Computed values

Compound; Symmetry; Functional; Remark; Static relative permittivity
AuInSe2; C2; DFT (PBEsol); doubtful; 17.3